ordered PdSe1.5S0.5 (Pc, #7), at 3 GPa by DFT (LDA) => mean density of states in a window of roughly ±0.4 eV centred on EF 0.557 states/eV per atom
CoPtSi4 (I4_1/amd, #141) by TPSS => mean density of states in a window of roughly ±0.4 eV centred on EF 0.206 states/eV per atom